mBEEF run on Ti2PdZn (No. 139), (100) facet, slab thickness = 5.8 Å (remark: doubtful: it includes the strain energy of another functional's geometry) finished: surface energy = 1.66 J m⁻²